Simulation summary

1. Zr3Si2S (Pmmn): r²SCAN V/N 17.7 Å3/atom
2. (021) FeNiBiSbS2 surface (P2_1, no. 4): r²SCAN+rVV10 γ_surf 0.80 J m⁻²
3. Be3Se2S (Cmc21): r²SCAN+rVV10 K0 87 GPa
4. Ba3Si4Te (Pnma, no. 62): r²SCAN ρ 3.93 g/cm3, E_hull (compound itself excluded from the hull) 36 meV/atom, E_coh 4.22 eV per atom
5. (120) Al4CuFe3 surface (P1, no. 1): RPBE hydrogen adsorption energy calculated with the RPBE functional -0.37 eV, nitrogen adsorption energy calculated with the RPBE functional -0.72 eV, RPBE adsorption energy of H relative to that of N 0.35 eV
6. (001) ReTaO6 surface (P2_1, no. 4): r²SCAN E_vac − E_VBM 7.71 eV
7. Ta2Se3 (P21/m), (10-1) surface: r²SCAN γ_surf 0.12 J m⁻²
8. CaLaCoNiAl4 (P21/m): PBEsol V/N 18.2 Å3/atom
9. CaSrSi (Pnma, no. 62): an optimally tuned hybrid (PBE-based, with a spin-orbit correction) calculated direct–fundamental bandgap difference (optimally tuned hybrid functional) 0.02 eV
10. La3Nb3O11 (Pnnn): a learned potential, on slabs that it relaxed and DFT didn't area-weighted surface energy of the Wulff shape (MLIP-relaxed slabs, no DFT relaxation) 1.27 J m⁻², percentage area of the dominant form in the equilibrium habit, from slabs optimised with a machine-learned interatomic potential and not DFT 26 %, flatness of the Wulff construction from slabs optimized with a machine-learned interatomic potential and not with DFT 1.06, equilibrium crystal shape (ECS) elongation from MLFF-relaxed slabs without DFT relaxation 1.01, ECS sphericity from MLFF-relaxed slabs without DFT relaxation 0.96
11. W3Ti2N5 (C2, no. 5): r²SCAN shear modulus G 261 GPa, Young's modulus E 634 GPa
12. ZrFeSi (Pnma): PBEsol V/N 14.4 Å3/atom
13. TiPt2O6 (P4_2/mnm, no. 136): r²SCAN formation enthalpy -1.52 eV per atom
14. (201) ordered TlCd1.5Zn0.5O5B surface (Pbam, no. 55): r²SCAN (remark: may be polar) γ_surf 0.65 J m⁻²
15. Y2Ge3O9 (P63/m): r²SCAN magnetization M 0.00 μB/atom
16. (0001) Ti2CBi2 surface (R-3m, no. 166): vdW-DF-cx work function Φ 4.19 eV
17. WReAl2B2 (Amm2): r²SCAN K0 251 GPa
18. Hf6SrCsN9 (P312, no. 149), helium interstitial (He_i): r²SCAN He binding energy (one added atom) -0.12 eV, ΔV_rel(He_i) 0.7 Å3, net spin moment change of the simulation cell after inserting one helium atom 0.00 μB
19. W3PoTe12O48 (P-1, no. 2): r²SCANh calculated bandgap energy 2.65 eV
20. NiZnP (P4/nmm), (111) surface, no spin: r²SCAN work function Φ 4.72 eV
21. yttrium tritelluride (YTe3) (Cmcm, no. 63): r²SCAN+rVV10 calculated bandgap energy 0.00 eV
22. LiGeSeS (P21/c): r²SCAN+D4 magnetization M 0.00 μB/atom
23. Li2LuSiN3 (C2/m): HSE06 calculated smallest valence-to-conduction band separation at the same k-point 3.80 eV, calculated band gap with SOC 3.80 eV
24. NiSc (Pm-3m, no. 221): r²SCAN, from the Fermi surface mean free-carrier plasma frequency ωpl 6.58 eV
25. LiZn6Al17Te32 (P-4): HSE06 calculated bandgap energy 2.50 eV
26. ScGeTe3 (R-3): r²SCAN+rVV10 shear modulus G 17 GPa, Young's modulus E 43 GPa
27. RuW3Hf2 (R-3m, no. 166): r²SCAN ρ 15.82 g/cm3, E_hull (compound itself excluded from the hull) 164 meV/atom, E_coh 7.36 eV per atom, DOS(EF) 0.66 per eV per atom
28. ordered Hf0.5Zr0.5O2 (P2_12_12_1, no. 19): DD-RSH-CAM with spin-orbit coupling calculated bandgap energy 6.58 eV
29. HgBe7Po4Te4 (C2, no. 5), hydrogen interstitial (H_i): the study of a defect (r²SCAN, against HSE06's band edges) formation energy of the defect with the Fermi level at mid-gap, under growth conditions that favour it 1.21 eV
30. Ga3Sc2Lu3O12 garnet: r²SCAN (remark: without LO-TO splitting) highest-frequency Γ mode without LO–TO splitting 749 cm⁻¹
31. Zr2NaN3 (P6_3/mmc, no. 194): r²SCAN formation enthalpy -1.59 eV per atom
32. Zn12Sr (I4/mmm, no. 139): r²SCAN formation enthalpy -0.14 eV per atom